First-principles data

Formula, System, Functional, Remark, Result
bare ruthenium (0001) substrate, "band of the antisymmetric C-H stretch of CH3 bonded to Si (2 modes per cell) at the reacting site after the step SiHMe3 → SiMe3* + H*, 1.0 nm² cell", rev-vdW-DF2, the product may have lower forms, average length of the stretching bonds 1.102 Å
a-InGaZnO₄ surface at a coverage of 6.9 OH/nm², "band of the O-H stretch of hydrogen-bonded OH bonded to Ga and In (the lower in wavenumber of 2 such; one mode per cell) at the reacting site before the step O-H* + O-SiH2(NEt2)* → (O)2SiH2* + HNEt2 (earlier: SiH2(NEt2)2 binds at O-H and loses NEt2 as HNEt2), 1.2 nm² cell", DFT (PBEsol), "one small patch, and a learned potential made the glass", average length of the stretching bonds 1.010 Å
aminated monoclinic HfO₂(001) with 3.8 bridging NH₂ and 3.8 bridging OH per square nanometre, "band of the symmetric N-H stretch of NH2 bonded to two Hf (one mode per cell) at the reacting site before the step N-H* + SiMe3(NMe2) → N-SiMe3* + HNMe2, 1.1 nm² cell", r2SCAN+rVV10, -, "average length of the stretching bonds 1.014 Å; k∥ (Cartesian, interatomic, along the bond) 40.9 eV/Å²"
H-terminated Si(110) (apart from the reaction site), "band of the antisymmetric Si-Cl stretch of Cl bonded to Si (one mode per cell) at the reacting site after the step SiHCl3(g) → SiHCl2* + Cl* (at two bonded surface atoms (bare Ge and bare Ge)), 1.3 nm² cell", rev-vdW-DF2, the product may have lower forms, average length of the stretching bonds 2.068 Å
amorphous SiO2 with 4.1 OH per nm², "band of the O-H stretch of hydrogen-bonded OH bonded to Si (the higher in wavenumber of 2 such; one mode per cell) at the reacting site after the step O-H* + O-Ru(C5H5)* → (O)2Ru* + CpH (earlier: RuCp2 binds at O-H and loses Cp as CpH), 1.5 nm² cell", rev-vdW-DF2, "one small patch, and a learned potential made the glass; the product may have lower forms", average length of the stretching bonds 0.980 Å